{"formula": "orthorhombic LaPd5Ga7", "sg": "No. 44", "xc": "r2SCAN meta-GGA", "imaginary part of the interband dielectric function at 3 eV": 12, "imaginary part of the interband dielectric function at 5 eV": 8.7}
{"formula": "tetragonal BaAu2Bi4", "sg": "No. 136", "xc": "r²SCAN+rVV10", "imaginary part of the interband dielectric function at 0.5 eV": 43, "imaginary part of the interband dielectric function at 0.75 eV": 24, "imaginary part of the interband dielectric function at 1 eV": 32, "imaginary part of the interband dielectric function at 1.25 eV": 34, "imaginary part of the interband dielectric function at 1.5 eV": 31, "imaginary part of the interband dielectric function at 2 eV": 30}
{"formula": "hexagonal Y3ZnAl3Sn2", "sg": "No. 189", "xc": "r2SCAN meta-GGA", "imaginary part of the interband dielectric function at 0.5 eV": 22, "imaginary part of the interband dielectric function at 0.75 eV": 17, "imaginary part of the interband dielectric function at 1 eV": 23, "imaginary part of the interband dielectric function at 1.25 eV": 27, "imaginary part of the interband dielectric function at 1.5 eV": 32, "imaginary part of the interband dielectric function at 2 eV": 30}
{"formula": "hexagonal ScBi", "sg": "No. 194", "xc": "r²SCAN+rVV10", "imaginary part of the interband dielectric function at 0.5 eV": 13, "imaginary part of the interband dielectric function at 0.75 eV": 15, "imaginary part of the interband dielectric function at 1 eV": 14, "imaginary part of the interband dielectric function at 1.25 eV": 15, "imaginary part of the interband dielectric function at 1.5 eV": 15, "imaginary part of the interband dielectric function at 2 eV": 16}